DFT results

Compound & System & Functional & Atomic volume [Å3/atom] \\
\hline
Hg$_2$Nb$_2$O$_7$ pyrochlore & (001)-plane biaxial strain: +1% & r²SCAN+SOC & 13.2 \\